According to r²SCAN, the (131) surface plane of Ti2BaO5 [No. 63] has a surface energy of 0.47 J/m².
At the r²SCAN level, the (131) surface plane of CrB-type NbB shows a surface energy of 3.34 J/m².
At the r²SCAN level, the (001) surface of MnBe3 [P4/mmm] shows a surface energy of 2.40 J/m².
According to r2SCAN+rVV10, the (310) surface plane of InZnAgTe3 [No. 20] has a surface energy of 0.40 J/m².
According to r2SCAN+rVV10, the (121) surface plane of WTlSbO6 [No. 46] (remark: perhaps lowered by a distortion) has a surface energy of 1.14 J/m².
According to r²SCAN, the (010) surface plane of AgMg8Li3 [No. 12] has a surface energy of 0.78 J/m².
According to r2SCAN+rVV10, the (010) surface plane of Sc5GeS5 [No. 12] has a surface energy of 0.78 J/m².
According to r2SCAN+rVV10, the (101) surface plane of CrSmS3 [No. 62] has a surface energy of 0.90 J/m².
At the r²SCAN level, the (011) surface plane of Mn6LaGe6 [No. 65] shows a surface energy of 1.02 J/m².
According to r²SCAN, the (010) surface of Cu2ZnSiSeS3 [P1] has a surface energy of 0.52 J/m².
According to r²SCAN, the (001) surface plane of Ti8SrBa7O24 [No. 107] has a surface energy of 1.14 J/m².
At the GGA-PBEsol level, the (201) surface plane of Ga2MgY2 [No. 127] shows a surface energy of 1.19 J/m².